Computed values

## SnGe (Cm), P substituting for Ge (next to 2 Ge and 2 Sn), 1 in 18
GGA-PBEsol results
energy of substitution: 0.32 eV

## AgCu2Cl4 (P-42m), Cd substituting for Cu, 1 in 8
GGA-PBEsol results
energy of substitution: -1.39 eV

## W2TiSi2C5 (R3m), In substituting for Si (site 2 of 2), 1 in 8
PET-OMat-S (machine-learned potential) results
energy of substitution: 2.33 eV

## TaWMoP3 (P-6m2), Nb substituting for Ta (site 1 of 2), 1 in 6
SCAN+rVV10 results
remark: doubtful: it includes the strain energy of another functional's geometry
energy of substitution: -0.35 eV

## CsLiHgSe2 (I-4m2), Mg substituting for Li, 1/5 substitution
SOGGA results
energy of substitution: 0.72 eV

## MgAl2O4 (I41/amd), Sb substituting for Al, 1 in 8
HSE results
energy of substitution: 8.03 eV

## MgPd5Te (P4/mmm), I substituting for Te, 1/4 substitution
SOGGA results
remark: doubtful: it includes the strain energy of another functional's geometry
energy of substitution: 1.25 eV

## Mg3Nb6O11 (P-3m1), Li substituting for Mg (4-fold site), 1 in 9
r²SCAN results
energy of substitution: 1.12 eV